Simulation summary

formula, space group, case, functional, result, measured
NiMnC2O6, R-3, temperature: 300, "Boltzmann equation in PET-OMat, on a structure that the potential relaxed and DFT didn't", "κC/(κP + κC) at 300 K (phonon BTE, ML potential) 3.93 %; 4-phonon scattering normalised by total scattering for heat-transporting modes at 300 K (phonon Boltzmann equation, MLFF) 7.5 %; phonon mean free path at which the normalized cumulative κL reaches 0.5 (BTE with an MLFF, T = 300 K) 16.0 nm; aa component of the lattice thermal conductivity tensor at 300 K (phonon Boltzmann equation, ML interatomic potential) 7.19 W m⁻¹ K⁻¹; κL along b at 300 K (BTE, MLIP) 7.19 W m⁻¹ K⁻¹; c-axis κ_lat at 300 K from Boltzmann transport with a machine-learned force field 7.02 W m⁻¹ K⁻¹", -
BaLaLuTiO6, Pc, -, "r2SCAN with the gap of HSE06, with independent particles", maximum principal long-wavelength index of refraction 2.12; E0 (Wemple-DiDomenico model) 8.9 eV, -
Lu2Sn4O7, P2_1, -, r2SCAN meta-GGA, calculated Kane energy at the minimum direct band gap 0.22 eV, -
Ba3AlN3, P2_1/c, "temperature: 900, bands: hse06, carriers: holes, doping: 19", r2SCAN's bands fitted to HSE06's (with spin-orbit coupling), band gap used in the calculation (HSE06 with spin-orbit coupling) 2.14 eV, -
SnS2, I-42d, -, HSE06+D3, magnetic moment per atom 0.00 μ_B/atom, -
Ta2Ir2InSb, I-42d, -, "r2SCAN with the gap of HSE06, with independent particles", "thin-film extinction coefficient (k) at λ = 365 nm 3.25; n (film, λ = 365 nm) 4.40", -
rock-salt LuBi, Fm-3m, start: PBEsol, G0W0 from PBEsol, PBEsol+G0W0 quasiparticle lifetime of electrons 2 eV above the Fermi level 17.0 fs; inelastic mean free path λ for electrons at 2 eV from one-shot GW with a PBEsol starting point 9.6 nm; inelastic lifetime τ of 2 eV holes from PBEsol-based G0W0 8.8 fs; hole inelastic mean free path at 2 eV (G0W0 on top of PBEsol) 3.9 nm; inelastic mean free path λ for electrons at 5 eV from one-shot GW with a PBEsol starting point 1.9 nm, -
La2AcPo3, Immm, -, r2SCAN meta-GGA, second-highest principal plasma energy divided by the highest 0.96; solar absorption efficiency of a flat surface 55 %; daylight transmittance at a film thickness of 10 nm 79 %; LSPR quality factor −ε′/ε″ (λ = 633 nm) 0.05; reflectance at 633 nm 25 %; variation of reflectance R with polarisation at 633 nm 4 points, -
Pd2TiO6, C2/m, -, HSE06 hybrid DFT, "calculated smallest direct band-gap energy Eg,dir 2.46 eV", -
(110)-oriented V3W surface, Fm-3m, -, r2SCAN meta-GGA, surface energy σ 2.77 J m-2, -
MoGeAs, C2/m, -, Boltzmann equation in the hybrid HSE06, wave-like tunneling fraction of κL at 300 K from the Boltzmann transport equation with HSE06 1.51 %; average phonon linewidth as a percentage of frequency at 300 K from a BTE calculation at the HSE06 level 0.52 %, -
BeGa2O4, P21/m, compare: mixture, DFT-LDA, band gap calculated within the local density approximation 2.94 eV, -
KTlY2Hg2Te6, Pmmn, -, HSE06 hybrid DFT, "calculated smallest direct band-gap energy Eg,dir 1.75 eV; calculated electronic band gap Eg with SOC included 1.45 eV", -
WC-type VN, P-6m2, -, r2SCAN meta-GGA, crystallographic density Dx 6.35 g cm⁻³; energy above the convex hull of competing phases -187 meV/atom; cohesive energy 6.07 eV/atom; N(EF) 0.10 per eV per atom, "VN (NaCl type, Fm-3m): cohesive energy = 6.395 eV per atom; VN (rock-salt (B1), Fm-3m): density = 6.13 g/cm³ (theoretical density from lattice constant)"
beta-Sr2SiO4, P21/c, temperature: 300, HSE06 hybrid DFT, "maximum directional lattice thermal conductivity κ_lat at T = 300 K (BTE with HSE06 force constants) 2.11 W m⁻¹ K⁻¹; isotopically pure mean κL at 300 K (HSE06, BTE) 1.72 W m⁻¹ K⁻¹; four-phonon scattering rate normalized to the total rate for heat-carrying phonons at 300 K (BTE at the HSE06 level) 11.0 %; mean free path above which phonons carry half of the heat at 300 K (Boltzmann transport, HSE06) 13.0 nm; κph(300 K) along a from HSE06 Boltzmann transport calculations 1.58 W m⁻¹ K⁻¹; κph,b (300 K, HSE06 BTE) 2.11 W m⁻¹ K⁻¹", -
zircon-type NbBO4, -, temperature: 300, r2SCAN meta-GGA, c-axis lattice thermal conductivity at 300 K from the Boltzmann transport equation with r2SCAN 46.24 W m⁻¹ K⁻¹, -
CuPt-ordered Ga2AsP, R3m, -, r2SCAN meta-GGA, "largest eigenvalue of κ_lat (r2SCAN, phonon BTE, T = 300 K) 43.44 W m⁻¹ K⁻¹", -
KBaSr2Bi4O12, P1, -, r2SCAN meta-GGA, crystallographic density Dx 7.35 g cm⁻³; energy above the convex hull of competing phases 16 meV/atom; cohesive energy 4.30 eV/atom; N(EF) 0.14 per eV per atom, -
FeZrTe, F-43m, -, r2SCAN meta-GGA, formation enthalpy -0.44 eV/atom, -
Li2CuPO4, Pmn21, -, r2SCAN+U, bulk modulus B0 88 GPa, -
CsCuO, Cmcm, "temperature: 600, bands: hse06, carriers: holes, doping: 19", "AMSET without the carriers' screening of phonons (r2SCAN's bands fitted to HSE06's, with spin-orbit coupling)", "μp at 600 K from AMSET 2 cm²/(V s); hole mobility μh at 600 K along the second-highest-mobility axis (AMSET) 0.0 cm²/(V s); fraction of hole scattering due to polar phonons in the pure crystal at 600 K 97 %; intrinsic hole–polar-phonon scattering rate at 600 K 1026.2 per ps; μp from AMSET at 600 K and 10¹⁹ holes/cm³ 2 cm²/(V s); σ (p = 10¹⁹ cm⁻³, 600 K, AMSET) 3 S/cm", -
(001)-oriented LaLu3Pd2 surface, P4/mmm, -, r2SCAN meta-GGA, surface energy σ 0.93 J m-2, -
Bi2TeS2, R3m, -, "derived from AMSET without the carriers' screening of phonons (r2SCAN's bands fitted to HSE06's, with spin-orbit coupling), and from the phonons' Boltzmann equation (r2SCAN+rVV10)", maximum n-type thermoelectric figure of merit at 300 K using the computed κL 0.04, -
(10-13)-oriented ScTi2B4C surface, P6_3/mmc, -, r2SCAN meta-GGA, surface energy σ 3.09 J m-2, -